When an In atom (with a share of the trapped electrons; neighbours O at 2.10, 2.25, 2.26 and 2.30 Å; nearest metal In at 2.74 Å; 1.98 Å from the defect) at an O vacancy holding one H (charge -1; as H on metal; the missing O was bonded to 2 In and 1 Ga; nearest metals In at 1.6 Å, In at 2.0 Å, In at 2.9 Å, In at 3.5 Å and Ga at 3.5 Å) in a-InGaZnO₄ (low density, 5.24 g/cc) is calculated with r2SCAN (remark: a learned potential made the glass; metals trap two of the electrons, and in HSE06 such forms are almost never as stable as charge +1), the increase in s-electron count within the atomic sphere relative to the same atom without the defect is 0.11.

We ran PBEsol on r2SCAN geometries on Ge replacing Ru at the I_2 fault, (0001) plane, in Ru (P6₃/mmc) (remark: not checked against measurements; the reference site may not be converged) and found that its ΔE_seg (site adjacent to the fault plane, nearest position, negative = segregation favored) is -0.504 eV.

We ran r2SCAN on Sc-doped monoclinic ZrO₂ (P21/c) with Sc on 12.5% of cation sites and charge-compensating vacancies on 3.12% of O sites (stress-free, Zr₂₈Sc₄O₆₂ SQS supercell, one configuration) (remark: not checked against measurements) and found that its min(a_pc, b_pc, c_pc) is 5.168 Å, its intermediate pseudocubic lattice parameter is 5.201 Å and its largest pseudocubic lattice parameter is 5.323 Å.

When a C atom (in C6H21HfN3O4Ta; bonded to 3 H and N; one of 6 alike) of the adsorbed product of the step Ta-O-H* + Hf(NMe2)4 → Ta-O-Hf(NMe2)3* + HNMe2 (earlier: TaCl5 binds at O-H and loses Cl as HCl, then H2O replaces the grafted group's Cl with OH, releasing HCl (four times)) on hydroxylated α-cristobalite SiO₂(101) (single silanols, 4.9 OH/nm²) (surface concentration Γ = 0.61 nm⁻²) is calculated with r2SCAN on r2SCAN+rVV10 geometries (remark: the product may have lower forms), the net Bader charge of the carbon atom in the ground state is 0.34 e, the net Bader charge of the core-ionized carbon atom, core-hole charge included is -0.77 e, the adsorbate's uptake of Bader electrons in response to core ionisation (overstates the charge transfer) is 0.06 and the max–min spread in initial-state C 1s chemical shifts among like atoms is 0.47 eV.

We ran rev-vdW-DF2 on HI on Si-terminated tetragonal MoSi₂(112) with 14.5 preadsorbed O atoms per nm² (slab area 1.24 × 10⁻¹⁴ cm² per cell) (remark: the surface itself rearranges; the layer has a lower arrangement that the search missed; may include a further rebuilding of the surface) and found that its net Bader charge of the adsorbate is 0.19 e, its ΔWF on adsorption is -0.91 eV and its harmonic ν_max of the adsorbate is 2090 1/cm.

We ran r2SCAN+rVV10 on rev-vdW-DF2 geometries on an ordered monolayer of the phosphonic acid C11H25O3P (R-PO(OH)2 → RPO3H* + H*, R = undecyl, H* on a surface anion) on unmodified HfO₂(-111) in the monoclinic phase (4.58 × 10¹⁴ molecules/cm², 2 per cell) (remark: this kind of calculation missed its lab check; such changes were mostly too negative; a proton has passed between the heads, so the equation gives their average form) and found that its coating-induced vacuum level shift without band bending is -1.28 eV.

We ran HSE06 on the F_O-Vac_O associate in hafnon (HfSiO₄) (lowest-energy configuration for each charge state) (remark: not checked against measurements) and found that its lowest principal elastic dipole moment at charge +1 and E_F = E_v (positive sign: defect expands the lattice) is -8.4 eV, its P_2 (principal elastic dipole components ordered P_1 ≤ P_2 ≤ P_3, positive = expansive), q = +1, E_F = E_VBM is -3.6 eV and its maximum eigenvalue of the elastic dipole tensor P_ij for q = +1 and E_F = E_VBM (positive = expansive) is -0.1 eV.

When reacted ZrCp(NMe2)3 (split into C9H17N2Zr (on Ir) and C2H6N (on Ir)) on pristine iridium (111) substrate (surface concentration Γ = 0.98 nm⁻²) is calculated with r2SCAN on r2SCAN+rVV10 geometries (remark: other products may be lower), the adsorbate-modified work function is 3.47 eV.

We ran r2SCAN ΔSCF on the B_C-Cᵢ associate in 4H-SiC (4H polytype, charge -1, on the C site with 4 Si at 1.89 Å, atom: C with 1 B at 1.45 Å and 3 Si at 1.78 to 1.93 Å, part of the defect) (remark: such values missed their lab check) and found that its C 1s binding energy minus its site-averaged value in the defect-free lattice is -1.89 eV, its initial-state contribution to the C 1s core-level shift relative to the average over C sites in the perfect crystal is -1.79 eV and its final-state contribution to the C 1s core-level shift relative to the average over C sites in the perfect crystal is -0.10 eV.

We ran LDA on LaScO₃ perovskite (P21/m phase, (001) film, biaxial strain of +3%, a ≤ b in pseudocubic notation) (remark: not checked against measurements) and found that its cell parameter a is 4.113 Å, its unit cell parameter b is 4.113 Å, its unit-cell dimension c is 3.911 Å, its volume per f.u. is 66.12 Å³, its average bond angle at the anions bridging octahedra is 147.8 ° and its maximum deviation of the cell angles from 90° is 1.4 °.

When gaseous GaCl3(thf)⁺ (doublet, cation of: trichloro(tetrahydrofuran)gallium) is calculated with ωB97X-D3(BJ), the shortest center-to-ligand Ga-Cl distance is 2.080 Å, the center-to-ligand d_max(Ga–Cl) is 2.222 Å, the internuclear separation R(Ga–O) is 1.892 Å, the smallest ∠(Cl–Ga–Cl) is 73 °, the max. bond angle Cl-Ga-Cl is 127 ° and the Cl-Ga-O bond angle (min.) is 106 °.

We ran r2SCAN-D4//ωB97X-D3(BJ) on the vapor-phase elimination of atomic Cl from POCl to give PO (remark: not checked against measurements) and found that its bond dissociation energy (BDE) at 0 K is 3.84 eV.

We ran rev-vdW-DF2 on HfCl₄ on O-precovered W(110) (half monolayer, threefold hollows, 2×1 periodicity) (0.88 intact molecules per nm²) (remark: not checked against measurements; partly dissociated, with a bond stretched by over 18%; at best metastable, as a reacted form is lower in r2SCAN+rVV10) and found that its adsorption energy E_ads (negative = exothermic) is -1.79 eV.

When O at the asymmetric 35.4° grain boundary (1 -4 1)/(-11 -4 5) (Σ27) in fcc Cu (most stable arrangement found, 4.92 solute atoms per nm²) is calculated with LAK + Landauer transport (remark: the same calculation in r2SCAN missed its lab check on pure metals' clean boundaries; the solute changed the boundary's structure; a lower structure may exist), the impurity-induced excess boundary resistance (resistance × area) is 0.593 fΩ m², the area-specific resistance is 0.764 fΩ m², the mean reflection coefficient for electrons is 46.3 % and the G/A (Landauer) is 0.6060 ×10¹⁵ S/m².

When a vacuum-separated ZrO₂ (111) slab containing 5 cation planes and constructed from the nonpolar orthorhombic structure (space group Pbcn) (Miller indices referred to a 5.0 × 5.6 × 5.2 Å cell, clean surface) is calculated with one-shot HSE06 on r2SCAN+rVV10 orbitals and geometries (remark: not checked against measurements; the Pbcn crystal isn't quite a minimum; it may have no barrier to the lower form; only metastable), the surface formation energy (mean of both faces) is 1.22 J/m2 and the energy above the bulk monoclinic (P21/c) polymorph is 475.5 meV per cation.

When the reaction SiCl3CH3* → SiCl2CH3* + Cl* on Si-terminated ZrSi2(021) (axes c < a < b) is calculated with RPBE//rev-vdW-DF2 (remark: not checked against measurements), the reaction energy with each species adsorbed separately is -0.94 eV.